ωB97M-V//r2SCAN+rVV10 predicts that the reaction N-WCl4* + NH3 → N-WCl3(NH2)* + HCl (co-reactant's ligand exchange; following N-H* + WCl5 → N-WCl4* + HCl; the grafted W is bonded to one N of the surface; one surface proton has also moved) on (0001) surface of β-Si3N4 covered by 6.0 NH2 and 6.0 NH per nm² (1.50 nm² cell) (remark: r2SCAN+rVV10 missed its lab check on barriers) has an Ea, largest rise from a local minimum to a saddle point of 1.34 eV and an apparent barrier referenced to separated reactants of 0.34 eV. HSE06-D3(BJ)//r2SCAN+rVV10 predicts that the etch step *PH + HF(g) → F (on 1 Ga) + *PH-H (HF splitting its H-F bond; once the site has reacted with 1 HF) on adsorbate-free GaP(110) (1.25 nm² cell) (remark: not checked against measurements; a higher saddle may lie on the way) has an E(TS) − E(adsorbed state) of 1.38 eV, an energy of the TS referenced to the separated reactants of 0.43 eV and an Eb,rev of 0.27 eV. HSE06-D3(BJ)//r2SCAN+rVV10 predicts that the reaction O-Mn(C5H5)* + H2 → O-MnH* + CpH (co-reactant's ligand exchange; following O-H* + MnCp2 → O-Mn(C5H5)* + CpH; the grafted Mn is bonded to one O and one OH of the surface) on hydroxylated α-cristobalite SiO2(101) with 4.9 single silanols per nm² (1.63 nm² cell) (remark: r2SCAN+rVV10 missed its lab check on barriers; a lower path may exist; a second program differs on some of this step's energies; the reference surface isn't in its lowest form; the reference surface relaxed to a lower form) has a barrier height referenced to the adsorbed state of 1.10 eV, an apparent barrier referenced to separated reactants of 1.02 eV, an Ea,rev (from adsorbed products) of 0.61 eV and a maximum uphill energy along the full pathway through desorption, from any state to any later one of 1.20 eV. rev-vdW-DF2//r2SCAN+rVV10 predicts that the reaction AlCl3(g) → AlCl2* + Cl* (dissociative adsorption; AlCl2 goes to the C atom and Cl to the Si atom) at two bonded surface atoms (bare Si and bare C) on otherwise H-passivated 4H-SiC (11-20) surface (1.07 nm² cell) (remark: r2SCAN+rVV10 missed its lab check on barriers; a higher saddle may lie on the way; the saddle covers only a later part of the step) has a ΔE‡ from the start of the reaction path of -0.01 eV and an E(TS) − E(separated reactants) of -2.77 eV.